formula, system, method, remark, result
"hydroxylated monoclinic HfO2(-111), with 2.3 terminal OH and 2.3 bridging OH per nm²", "N atom (in C12H30N4W; bonded to C and W, and to Hf of the surface) of reacted W(NtBu)2(NMe2)2 (turned into C12H31N4OW (with OH from the slab, on Hf and O)), coverage 0.57 per nm²", HSE06 ΔSCF on r2SCAN+rVV10 geometries, "its lab check passed, but had no case like this; other products may be lower", "EB(N 1s) (adsorbate-free surface E_vac = 0, calibrated to one experimental line) 401.87 eV"
distorted cubic TaN(100) without adsorbates, "N atom (bonded to 2 C and Zr, and to Ta of the surface; N-C 1.47 Å, N-Zr 2.40 Å, N-surface Ta 2.31 Å; one of 2 alike) of intact adsorbed ZrCp(NMe2)3, areal coverage of 0.65 per square nanometer", r2SCAN ΔSCF on r2SCAN+rVV10 geometries, "its lab check passed, but had no case like this; the thin slab distorts; the surface is metastable, as it has a lower form; the slab is probably too thin, so it may be 0.4 eV off", "N 1s binding energy (referenced to the Fermi level, calibrated to one measured line) 399.10 eV; XPS chemical shift of N 1s from the substrate component 0.68 eV; N 1s CLS in the initial-state approximation, relative to the substrate peak -0.40 eV; final-state relaxation term in BE(N 1s) − BE(substrate N 1s) 1.08 eV"